Compound	Symmetry	Case	Theory	Result
Co2Ag3Ir3	Amm2	on the lattice of Co2Ag3Cu3	DFT (PBEsol)	net magnetic moment 0.36 μB/atom
Co5Ni3	Cmmm	+1.5% uniaxial strain along [100]	r2SCAN meta-GGA	longest distance from Ni to its first shell of neighbours 2.504 Å; mean transverse strain -0.640 %